First-principles data

Within r2SCAN+rVV10, a free-standing (10-11) film of 6 cation layers cut from hexagonal (P-3m1) La2O3 (indexed on a 3.9 × 3.9 × 6.1 Å cell, 2×1 cell, with 5 H2O taken up on each face per 55 Å² cell) (remark: not checked against measurements) is found to have an average bond distance in metal layer 1 counting inward from the surface (mean of top and bottom) of 2.503 Å, an average bond distance in metal layer 2 counting inward from the surface (mean of top and bottom) of 2.446 Å and an average bond distance in metal layer 3 counting inward from the surface (mean of top and bottom) of 2.442 Å.
Within r2SCAN+rVV10, an unsupported (101) nanosheet comprising 8 cationic layers of orthorhombic Pca21-Hf0.5Zr0.5O2 (P ∥ c, Hf/Zr layer-ordered, ε = +1.5% biaxial, 1 OH⁻ on the +P face and 1 H⁺ on the −P face per 38 Å²) (remark: not checked against measurements) is found to have a mean cation–anion bond length in cation layer 1 (numbered from the positively polarized face) of 2.091 Å, a mean cation–anion bond length in cation layer 2 (numbered from the positively polarized face) of 2.126 Å, a mean cation–anion bond length in cation layer 3 (numbered from the positively polarized face) of 2.147 Å, a mean cation–anion bond length in cation layer 4 (numbered from the positively polarized face) of 2.147 Å, a mean cation–anion bond length in cation layer 5 (numbered from the positively polarized face) of 2.149 Å and a mean cation–anion bond length in cation layer 6 (numbered from the positively polarized face) of 2.146 Å.
Within r2SCAN+rVV10, a substrate-free HfO2 film 8 cation layers thick, cut parallel to the (112) plane of the tetragonal P42/nmc crystal (Miller indices refer to a 3.6 × 3.6 × 5.2 Å cell, 3 O per 36 Å² cell on each surface replaced by 2 F each) (remark: not checked against measurements; it may have no barrier to the lower form; only metastable) is found to have an average bond distance in metal layer 1 counting from the face with the higher vacuum energy of 2.051 Å, an average bond distance in metal layer 2 counting from the face with the higher vacuum energy of 2.126 Å, an average bond distance in metal layer 3 counting from the face with the higher vacuum energy of 2.155 Å, an average bond distance in metal layer 4 counting from the face with the higher vacuum energy of 2.129 Å, an average bond distance in metal layer 5 counting from the face with the higher vacuum energy of 2.143 Å and an average bond distance in metal layer 6 counting from the face with the higher vacuum energy of 2.160 Å.
an unsupported (101) nanosheet comprising 8 cationic layers of orthorhombic Pca21-ZrO2 (c-axis polarization, 1 HF added to each side of the slab, in-plane cell area 37 Å²) was studied in r2SCAN+rVV10 (remark: not checked against measurements; it may have no barrier to the lower form; only metastable), where its mean cation–anion bond length in cation layer 1 (numbered from the positively polarized face) equals 2.089 Å, its mean cation–anion bond length in cation layer 2 (numbered from the positively polarized face) equals 2.125 Å, its mean cation–anion bond length in cation layer 3 (numbered from the positively polarized face) equals 2.140 Å, its mean cation–anion bond length in cation layer 4 (numbered from the positively polarized face) equals 2.132 Å, its mean cation–anion bond length in cation layer 5 (numbered from the positively polarized face) equals 2.135 Å and its mean cation–anion bond length in cation layer 6 (numbered from the positively polarized face) equals 2.137 Å.